Compound  Symmetry  Functional  Result
HfN₃Ti₂  P1̄, triclinic  HSE06  density of states within about 0.4 eV of the Fermi level 0.335 states/eV per atom
Ga₂NNi₆  Fm3̄m, cubic  HSE06  calculated band gap 0.00 eV